tetranickel nitride (Pm-3m, #221); PW91; DOS(E_F): 1.590 states/eV per atom
rutile platinum dioxide; GGA-PBEsol; DOS(E_F): 0.508 states/eV per atom
WHfS3Se (P3m1, #156), on the lattice of ReWS3Se; LDA; DOS(E_F): 0.211 states/eV per atom
PdAuSb (P4/nmm); LDA; DOS(E_F): 0.477 states/eV per atom